crystal & case & method & remark & min. Ir-Ir bond distance [Å] & largest bonded Ir–Ir distance [Å] & distance from surface Ir to the bonded Cl atom of the adsorbate [Å] \\
\hline
Ir(111), with a quarter layer of O in fcc hollows (2×2) & surface Ir atom (bonded to 9 Ir, and to Cl of the adsorbate; 1.2 Å below the adsorbate-free surface's top heavy atom; one of 2 alike) beside intact adsorbed MoCl5, coverage 0.98 per nm² & r2SCAN+rVV10 & may be in another magnetic state; at best metastable, as a reacted form is lower; a bond of the surface opens & 2.68 & 2.75 & 2.36 \\